polar orthorhombic hafnium oxide (No. 29), La(Hf) center, charge +1, spin 1, about C1 symmetry, nucleus: O with 1 O at 2.08 Å and 4 Hf at 2.20 to 2.30 Å, 6.36 Å from the atom with the most spin by r2SCAN on HSE06 geometries (remark: a lower, rearranged state exists; the defect's images may have set the spin's place; the electron may be partly the host's own; in a test radical the isotropic part was over 25% off the all-electron value) => isotropic ¹⁷O hyperfine constant A_iso -40.8 MHz, ¹⁷O anisotropic hfi parameter (A∥ − a)/2 -30.1 MHz
alpha-alumina (No. 167), nearest-neighbor C(O)–Ga(Al) pair, charge +1, spin 1/2, about C1 symmetry, nucleus: O with 4 Al at 1.83 to 1.99 Å, 2.74 Å from the atom with the most spin by HSE (remark: this charge is never the stable one) => isotropic ¹⁷O hyperfine constant A_iso -9.16 MHz, ¹⁷O anisotropic hfi parameter (A∥ − a)/2 -3.95 MHz, ¹⁷O quadrupolar coupling constant C_Q 2.50 MHz, η_Q 0.22, Voronoi atomic spin population ρ 0.023 electrons, s contribution to the site's PAW-sphere spin magnetisation 0.001 electrons
monoclinic zirconia, nearest-neighbor Mg(Zr)–Nb(Zr) pair, charge -2, spin 1/2, about C1 symmetry, nucleus: O with 1 Nb at 2.00 Å, 1 Zr at 2.00 Å and 1 Mg at 2.04 Å, 2.0 Å from the atom with the most spin by r2SCAN on HSE06 geometries (remark: in a test radical the isotropic part was over 25% off the all-electron value) => isotropic ¹⁷O hyperfine constant A_iso 1.49 MHz, ¹⁷O anisotropic hfi parameter (A∥ − a)/2 -2.08 MHz